Simulation summary

- Cl-for-OH exchanged Si(111) (5.2 per nm²) starting from one OH on every top Si, periodic surface cell, 1.15 nm² in area: r2SCAN+rVV10 (remark: from a provisional projection) mean ICOHP of the intact back bonds to Si before the modification (surface Si bonded to 1 Cl of the added atoms) -5.62 eV, mean ICOHP of the intact back bonds to Si after the modification (surface Si bonded to 1 Cl of the added atoms) -5.54 eV
- CoSi2(111) with Si–Co–Si trilayer termination and 16.4 S atoms nm⁻² adsorbed on the initially clean surface, periodic surface cell, 1.10 nm² in area: r2SCAN+rVV10 (remark: a rebuilt layer, which a real surface needn't reach; from a provisional projection) mean ICOHP of the intact back bonds to Si before the modification (surface Co bonded to 1 S of the added atoms) -1.99 eV, mean ICOHP of the intact back bonds to Si after the modification (surface Co bonded to 1 S of the added atoms) -2.01 eV